Computed values

[r2SCAN+rVV10] C13H18N2O7 (P1): mean Bader charge on carbon atoms = 0.67 e, mean Bader charge on hydrogen atoms = 0.12 e, mean Bader charge on oxygen atoms = -1.18 e, mean Bader charge on nitrogen atoms = -1.32 e
[r2SCAN+rVV10] BaMgBiH (P3m1): mean Bader charge on barium atoms = 1.34 e, mean Bader charge on magnesium atoms = 1.52 e, mean Bader charge on bismuth atoms = -2.05 e, mean Bader charge on hydrogen atoms = -0.81 e
[DFT-HSE06] Sr3LaAl3TaO12 (Cmmm): calculated band gap in one spin channel = 5.31 eV
[DFT-r2SCAN] La3RhPd2Sn3 (P-62m): shear elastic modulus = 42.3 GPa, modulus of elasticity = 110 GPa, Poisson's ratio = 0.30, mass per unit volume = 8.48 g/cc, bulk modulus −V(∂P/∂V) = 92.0 GPa, universal anisotropy factor AU = 0.09
[r2SCAN+rVV10] Sr3Ca2Sb3 (P6_3/mcm): shear elastic modulus = 26.1 GPa, modulus of elasticity = 63.4 GPa, Poisson's ratio = 0.21, mass per unit volume = 4.37 g/cc, bulk modulus −V(∂P/∂V) = 35.7 GPa, universal anisotropy factor AU = 0.31
[DFT-HSE06] Ba5Sn2As6 (Pbam): calculated smallest direct gap = 0.53 eV, calculated fundamental gap including spin–orbit effects = 0.47 eV, calculated lowest direct bandgap including spin-orbit interaction = 0.47 eV
[DFT-r2SCAN] Sc6GeAs2Se3 (C2/m): bare Drude plasma energy = 4.04 eV, smallest principal value of unscreened ħω_p = 3.83 eV, ħω of the lowest plasmon = 17.82 eV, opaque-surface solar absorptance α_sol = 61 %, luminous transmittance T_lum for a 10 nm thin film = 41 %, width of the hyperbolic frequency range = 0.00 eV
[DFT-r2SCAN] Fe2IrPt (P4/mmm): reflectance (λ = 450 nm) = 68 %, reflectance (λ = 550 nm) = 67 %, reflectance (λ = 633 nm) = 63 %, reflectance (λ = 650 nm) = 64 %
[r2SCAN+U+rVV10] MnGeI4 (C2/m): Curie-Weiss temperature θCW = -3.5 K
[r2SCAN+rVV10] KTl2NdI6 (R3): me* (∥ ab) = 4.2 m₀, electron effective mass me* along the c direction = 2.0 m₀
[DFT-r2SCAN] AgB3O5 (Pna21): effective mass of electrons = 0.95 m₀
[r2SCAN+rVV10] bismuth disulfide (C2/m): elastic stiffness constant C46 = 0.8 GPa
[DFT-r2SCAN] milotaite (PdSbSe): Pd 4d projected DOS at the Fermi level (states/eV per Pd atom) = 0.42, Sb 5s projected DOS at the Fermi level (states/eV per Sb atom) = 0.11, Sb 5p projected DOS at the Fermi level (states/eV per Sb atom) = 0.23, Se 4p projected DOS at the Fermi level (states/eV per Se atom) = 0.44
[DFT-r2SCAN] Co2Zn (I4/mmm): Co 3d PDOS per atom integrated over occupied states = 7.8, occupied Co 3d band center relative to the Fermi level = -2.91 eV, Zn 3d PDOS per atom integrated over occupied states = 10, occupied Zn 3d band center relative to the Fermi level = -7.59 eV
[r2SCAN+rVV10] C20H20CuN10O8 (P-1): m(Cu) = 0.70 Bohr magnetons
[DFT-r2SCAN] Ca2MnAlS5 (Cmc2_1): mean Bader charge on calcium atoms = 1.54 e, mean Bader charge on manganese atoms = 1.32 e, mean Bader charge on aluminum atoms = 2.35 e, mean Bader charge on sulfur atoms = -1.35 e
[DFT-r2SCAN] YScMg2 (Fm-3m): real part of the dielectric constant at a wavelength of 633 nm = -4.0, dielectric loss factor ε″ at 633 nm wavelength = 15
[DFT-r2SCAN] Sc3Cu2In (P4/mmm): absorption cross section per particle volume (C_abs/V) for a small sphere immersed in water, 400 to 700 nm = 19 μm²/μm³, absorption cross section per particle volume (C_abs/V) for a small sphere immersed in water, 700 to 1350 nm = 9.0 μm²/μm³
[DFT-r2SCAN] SrTaGe3 (P6_3/mmc): mean Bader charge on strontium atoms = 1.38 e, mean Bader charge on tantalum atoms = 0.92 e, mean Bader charge on germanium atoms = -0.77 e
[DFT-r2SCAN] Ba5MnN5 (C2/m): effective mass of electrons = 5.30 m₀
[r2SCAN+rVV10 shifted to the HSE06 gap] Na8Sb2Po (Immm): a-axis refractive index at 589 nm = 3.20, nb(589 nm) = 3.25, index of refraction along c at a wavelength of 589 nm = 3.18
[r2SCAN+U shifted to the HSE06 gap] NiCr(PO4)2 (P1): long-wavelength limit of the optical refractive index n∞ = 2.40, high-frequency dielectric constant = 5.78, real part of the complex refractive index at 589 nm = 1.66, zero-frequency electronic birefringence Δn(0) = 0.408, 589 nm birefringence = 0.173, direct absorption edge (α = 1 μm⁻¹) = 0.97 eV
[DFT-r2SCAN] Y2ZnTiO6 (P21/c): bulk modulus −V(∂P/∂V) = 184 GPa
[DFT-r2SCAN] Sr4Pd5PtP6 (Immm): elastic stiffness constant C44 = 51.1 GPa, elastic stiffness constant C55 = 57.3 GPa, elastic stiffness constant C66 = 39.8 GPa